Ag substituting for Ni at the Σ3 (111)[1-10] symmetric tilt grain boundary in CsCl-type NiAl, 3.52 solute atoms per nm² | r²SCAN | shortest Ag–Ni interatomic distance 2.47 Å | shortest Ag–Al interatomic distance 2.54 Å | q_Bader(Ag solute) -1.67 e | Δδn (normal expansion, relative to clean GB) 0.22 Å